Simulation summary

Q: What does DFT (PBEsol) give for Sr₂ZrTiO₆ (Amm2, orthorhombic) (at 2 GPa)?
A: The longest distance from Zr to its first shell of neighbours is 2.078 Å and the change in volume is -1.357 %.

Task: estimate the DFT (PBEsol) result for ZrO₂ (zirconia) (Pca2₁, orthorhombic) (-0.5% biaxial strain in the (001) plane).
Answer: longest distance from Zr to its first shell of neighbours 2.243 Å and strain normal to the (001) plane 0.347 %

Q: What does DFT (PBEsol) give for HfZrO₄ (HZO) (P2₁/c, monoclinic) (-3% biaxial strain in the (001) plane)?
A: The longest distance from Zr to its first shell of neighbours is 2.101 Å and the strain normal to the (001) plane is 2.537 %.

Q: What does DFT (PBEsol) give for Hf₂ZrSi₃N₈ (P1, triclinic) (-2% biaxial strain in the (010) plane)?
A: The longest distance from Zr to its first shell of neighbours is 2.212 Å and the strain normal to the (010) plane is 1.435 %.

Task: estimate the DFT (PBE) result for ZrCS (C2/m) (+2% biaxial strain in the (001) plane).
Answer: longest distance from Zr to its first shell of neighbours 2.729 Å and strain normal to the (001) plane -1.265 %

Task: estimate the DFT (PBEsol) result for Hf₃Zr₃N₄ (Cm, monoclinic) (+1% uniaxial strain along [001]).
Answer: longest distance from Zr to its first shell of neighbours 2.305 Å and mean transverse strain -0.255 %

Task: estimate the DFT (r2SCAN) result for Pb₃Zr₂TiO₉ (Pm, monoclinic) (+0.8% biaxial strain in the (010) plane).
Answer: longest distance from Zr to its first shell of neighbours 2.298 Å and strain normal to the (010) plane -0.592 %

Task: estimate the DFT (PBE) result for ZrP₂ (zirconium diphosphide) (Pnma, orthorhombic) (+1% uniaxial strain along [010]).
Answer: longest distance from Zr to its first shell of neighbours 2.816 Å and mean transverse strain -0.213 %

Q: What does DFT (PBE) give for ZrTa₄C₅ (C2/m, monoclinic) (-2.4% biaxial strain in the (001) plane)?
A: The longest distance from Zr to its first shell of neighbours is 2.306 Å and the strain normal to the (001) plane is 1.328 %.

Q: What does DFT (PBE) give for Zr₃TiN₄ (Pmmm, orthorhombic) (+0.8% biaxial strain in the (010) plane)?
A: The longest distance from Zr to its first shell of neighbours is 2.322 Å and the strain normal to the (010) plane is -0.380 %.

Task: estimate the DFT (PBE) result for HfZr₂TiO₈ (Pm, monoclinic) (-1% biaxial strain in the (010) plane).
Answer: longest distance from Zr to its first shell of neighbours 2.332 Å and strain normal to the (010) plane 0.719 %

Q: What does DFT (r2SCAN) give for HfZrSiGe (Pm, monoclinic) (-1% biaxial strain in the (001) plane)?
A: The longest distance from Zr to its first shell of neighbours is 3.087 Å and the strain normal to the (001) plane is 0.949 %.

Task: estimate the DFT (PBE) result for ZrTi₃O₈ (Cmmm, orthorhombic) (-2.4% biaxial strain in the (010) plane).
Answer: longest distance from Zr to its first shell of neighbours 2.107 Å and strain normal to the (010) plane 0.795 %

Q: What does DFT (PBE) give for Hf2ZrSnO8 (Cmmm) (at 3 GPa)?
A: The longest distance from Zr to its first shell of neighbours is 2.112 Å and the change in volume is -1.480 %.

Task: estimate the DFT (PBE) result for Hf3Zr2C2N3 (Cm) (-3% biaxial strain in the (100) plane).
Answer: longest distance from Zr to its first shell of neighbours 2.336 Å and strain normal to the (100) plane 1.856 %

Task: estimate the DFT (r2SCAN) result for LuYZrTa (Pmm2, orthorhombic) (at 8 GPa).
Answer: longest distance from Zr to its first shell of neighbours 3.426 Å and change in volume -8.665 %

Task: estimate the DFT (r2SCAN) result for ZrHf₇Si₈ (Pmmm, orthorhombic) (at 16 GPa).
Answer: longest distance from Zr to its first shell of neighbours 2.898 Å and change in volume -11.46 %

Task: estimate the DFT (PBE) result for Zr₂CrSi₆ (C222, orthorhombic) (-1.2% biaxial strain in the (100) plane).
Answer: longest distance from Zr to its first shell of neighbours 3.292 Å and strain normal to the (100) plane 0.648 %

Task: estimate the DFT (r2SCAN) result for ZrTa2Si6 (C222) (-2.4% biaxial strain in the (010) plane).
Answer: longest distance from Zr to its first shell of neighbours 2.902 Å and strain normal to the (010) plane 0.906 %

Q: What does DFT (r2SCAN) give for ZrMoIr₂Si₂ (Pmc2₁, orthorhombic) (at 2 GPa)?
A: The longest distance from Zr to its first shell of neighbours is 3.409 Å and the change in volume is -0.806 %.

Q: What does DFT (PBE) give for Hf₄ZrC₂N₃ (Imm2, orthorhombic) (-0.5% biaxial strain in the (001) plane)?
A: The longest distance from Zr to its first shell of neighbours is 2.370 Å and the strain normal to the (001) plane is 0.281 %.

Task: estimate the DFT (PBEsol) result for Hf₃Zr₂CN₄ (Immm, orthorhombic) (+3.6% biaxial strain in the (001) plane).
Answer: longest distance from Zr to its first shell of neighbours 2.350 Å and strain normal to the (001) plane -2.093 %

Task: estimate the DFT (PBE) result for ZrMo2O8 (C2/c) (-2% uniaxial strain along [100]).
Answer: longest distance from Zr to its first shell of neighbours 2.324 Å and mean transverse strain 1.095 %

Q: What does DFT (r2SCAN) give for ZrTi₃N₄ (Cmmm, orthorhombic) (+1% uniaxial strain along [100])?
A: The longest distance from Zr to its first shell of neighbours is 2.248 Å and the mean transverse strain is -0.235 %.

Task: estimate the DFT (PBE) result for ZrTi2N3 (Immm) (-0.5% biaxial strain in the (010) plane).
Answer: longest distance from Zr to its first shell of neighbours 2.232 Å and strain normal to the (010) plane 0.214 %

Task: estimate the DFT (PBEsol) result for Hf₃ZrO₈ (Amm2, orthorhombic) (-1.6% uniaxial strain along [100]).
Answer: longest distance from Zr to its first shell of neighbours 2.083 Å and mean transverse strain 0.566 %

Q: What does DFT (PBEsol) give for ZrPt2NiSi4 (Pm) (-2.4% uniaxial strain along [001])?
A: The longest distance from Zr to its first shell of neighbours is 3.011 Å and the mean transverse strain is 1.077 %.

Task: estimate the DFT (PBEsol) result for MgPbZr₂S₆ (Pmm2, orthorhombic) (-0.5% biaxial strain in the (100) plane).
Answer: longest distance from Zr to its first shell of neighbours 2.674 Å and strain normal to the (100) plane 0.467 %

Task: estimate the DFT (PBE) result for β-zirconium monosilicide (Cmcm, orthorhombic) (-1.5% biaxial strain in the (010) plane).
Answer: longest distance from Zr to its first shell of neighbours 2.919 Å and strain normal to the (010) plane 0.615 %

Task: estimate the DFT (PBEsol) result for ZrTi₂O₆ (C2, monoclinic) (-0.75% biaxial strain in the (100) plane).
Answer: longest distance from Zr to its first shell of neighbours 1.957 Å

Task: estimate the DFT (r2SCAN) result for ZrNb2N3 (Immm) (+1% biaxial strain in the (001) plane).
Answer: longest distance from Zr to its first shell of neighbours 2.242 Å and strain normal to the (001) plane -0.948 %

Task: estimate the DFT (PBE) result for HfZrNb₂N₄ (Pmmm, orthorhombic) (+2.25% biaxial strain in the (100) plane).
Answer: longest distance from Zr to its first shell of neighbours 2.298 Å and strain normal to the (100) plane -1.890 %